DFT results

rev-vdW-DF2//r2SCAN+rVV10 run on α-cristobalite SiO2(101) with a single-silanol density of 4.9 nm⁻², reaction O-H* + AlMe2Cl → O-AlMe2* + HCl (first ligand exchange), lateral cell size 1.63 nm² (remark: not checked against measurements) finished: energy of adsorption of the unreacted species (exothermic taken as negative) = -1.29 eV, E(separated products) − E(separated reactants) = -0.69 eV, net energy change for adsorption plus surface reaction, starting from separated reactants and excluding product desorption = -1.13 eV, E_des of the gas-phase product = 0.44 eV